DFT results

formula  space group  case  functional  remark  principal ¹⁷⁷Hf hyperfine value (smallest in size) [MHz]  principal ¹⁷⁷Hf hyperfine value (middle in size) [MHz]  principal ¹⁷⁷Hf hyperfine value (largest in size) [MHz]
HfO2  Pca21  Sc on Hf's site next to a vacancy of O, charge +2, spin 1/2, on the O site with 3 Hf at a mean 2.10 Å, about C1 symmetry, nucleus: Hf with 7 O at 2.03 to 2.24 Å, 2.24 Å from the atom with the most spin  DFT-HSE06  the electron may be partly the host's own; the isotropic part lacks core polarization  -14.5  -15.6  -17.0